DFT results

compound, method, remark, result
"TbMg (110) [Pm-3m] covered by CuAl2 (110) [I4/mcm], coincidence cell 2", r²SCAN+rVV10, -, work of separation 2.37 J/m²; shortest distance across 2.68 Å; contact potential 0.767 eV
AgGaTe2 (110) [I-42d] covered by PtSi (011) [Pnma], r²SCAN+rVV10, this method failed a lab check: work of separation, work of separation 0.949 J/m²
Ni2Ge (101) [Pnma] on a MnF2 (110) [P42/mnm] substrate, r²SCAN+rVV10 with HSE06 band edges, this method failed a lab check: a barrier's change between two metals on one substrate, electron barrier 2.27 eV; hole barrier 2.55 eV
HoTe (100) [Fm-3m] on a ThOSe (001) [P4/nmm] substrate, r²SCAN+rVV10 with HSE06 band edges, this method failed a lab check: a barrier's change between two metals on one substrate; 4f levels left out, electron barrier -0.441 eV; hole barrier 1.75 eV